DFT results

Calculations on wurtzite GaN doped with 8.33% Sc on the cation sites (0 GPa, Ga44Sc4N48 quasirandom supercell, single configuration) with LDA (remark: not checked against measurements) yield a static permittivity perpendicular to c (at fixed strain) of 10.04 and a static permittivity along c (at fixed strain) of 11.29. With PBEsol, we obtain for wurtzite AlN doped with 16.7% Lu on the cation sites ((0001) growth plane, -3% biaxial strain, disorder represented by a single quasi-random Al40Lu8N48 supercell) (remark: not checked against measurements) a static permittivity perpendicular to c (at fixed strain) of 8.86 and a static permittivity along c (at fixed strain) of 10.42. With r2SCAN, we obtain for Be,O-codoped wurtzite GaN with 4.17% of the cation sites occupied by Be and 4.17% of the anion sites by O (0 GPa, Ga46Be2N46O2 quasirandom supercell, single configuration) (remark: not checked against measurements) a static permittivity perpendicular to c (at fixed strain) of 9.90 and a static permittivity along c (at fixed strain) of 10.65. With LDA, we obtain for wurtzite Ga0.75Sc0.25N doped with 16.7% Lu on the cation sites (0 GPa, Ga28Sc12Lu8N48 quasirandom supercell, single configuration) (remark: not checked against measurements) a static permittivity perpendicular to c (at fixed strain) of 11.17 and a static permittivity along c (at fixed strain) of 15.13. Calculations on wurtzite Ga0.75Sc0.25N doped with 12.5% In on the cation sites (0 GPa, Ga30Sc12In6N48 quasirandom supercell, single configuration) with HSE06 (remark: not checked against measurements) yield a static permittivity perpendicular to c (at fixed strain) of 10.26 and a static permittivity along c (at fixed strain) of 12.36. With LDA, we obtain for wurtzite-structure Zn0.67Mg0.33O with 4.17% cation-site occupancy by scandium and 2.08% charge-compensating metal-site vacancies (0 GPa, Zn29Mg16Sc2O48 quasirandom supercell, single configuration) (remark: not checked against measurements) a static permittivity perpendicular to c (at fixed strain) of 7.53 and a static permittivity along c (at fixed strain) of 10.11. With PBEsol, we obtain for wurtzite GaN doped with 4.17% La on the cation sites (0 GPa, Ga46La2N48 quasirandom supercell, single configuration) (remark: not checked against measurements) a static permittivity perpendicular to c (at fixed strain) of 10.95 and a static permittivity along c (at fixed strain) of 12.16. Calculations on wz-AlN containing Mg and Zr at overall cation-site fractions of 25% and 25%, with the dopants filling consecutive (0001) cation layers in turn (unstrained Al24Mg12Zr12N48 supercell) with PBEsol yield a static permittivity perpendicular to c (at fixed strain) of 10.83 and a static permittivity along c (at fixed strain) of 12.05. With PBEsol, we obtain for (Ca, Zr)-codoped w-AlN with Ca on 16.7% and Zr on 16.7% of cation sites (0 GPa, Al32Ca8Zr8N48 quasirandom supercell, single configuration) a static permittivity perpendicular to c (at fixed strain) of 10.85 and a static permittivity along c (at fixed strain) of 14.15. With r²SCAN+rVV10, we obtain for Hf,C-codoped wurtzite Al0.75Sc0.25N with 2.08% of the cation sites occupied by Hf and 2.08% of the anion sites by C (0 GPa, Al35Sc12HfCN47 quasirandom supercell, single configuration) a static permittivity perpendicular to c (at fixed strain) of 9.19 and a static permittivity along c (at fixed strain) of 12.80. Calculations on (Zn, Zr)-codoped w-GaN with Zn on 25% and Zr on 25% of cation sites (0 GPa, Ga24Zn12Zr12N48 quasirandom supercell, single configuration) with r²SCAN+rVV10 (remark: not checked against measurements) yield a static permittivity perpendicular to c (at fixed strain) of 11.99 and a static permittivity along c (at fixed strain) of 19.99. With LDA, we obtain for wurtzite Al0.67Sc0.33N doped with 8.33% Lu on the cation sites (0 GPa, Al28Sc16Lu4N48 quasirandom supercell, single configuration) a static permittivity perpendicular to c (at fixed strain) of 10.20 and a static permittivity along c (at fixed strain) of 14.68. Calculations on wurtzite Al0.75Sc0.25N with Y on 16.7% of the cation sites ((0001) film at -2% biaxial strain, one quasi-random Al28Sc12Y8N48 cell) with r²SCAN+rVV10 (remark: not checked against measurements) yield a static permittivity perpendicular to c (at fixed strain) of 10.18 and a static permittivity along c (at fixed strain) of 13.13. Calculations on wurtzite BeO with Zn on 8.33% of the cation sites (stress-free, one quasi-random Be44Zn4O48 cell) with LDA (remark: not checked against measurements) yield a static permittivity perpendicular to c (at fixed strain) of 6.95, a static permittivity along c (at fixed strain) of 7.72, an optical permittivity perpendicular to c of 3.20 and an optical permittivity along c of 3.27. With LDA, we obtain for wurtzite GaN doped with 8.33% Sc on the cation sites ((0001) growth plane, +3% biaxial strain, disorder represented by a single quasi-random Ga44Sc4N48 supercell) (remark: not checked against measurements) a static permittivity perpendicular to c (at fixed strain) of 10.99 and a static permittivity along c (at fixed strain) of 12.14. Calculations on wurtzite-phase AlN in which phosphorus occupies 2.08% of the anion positions (unstrained Al48PN47 supercell) with r²SCAN+rVV10 yield a static permittivity perpendicular to c (at fixed strain) of 7.91 and a static permittivity along c (at fixed strain) of 9.42.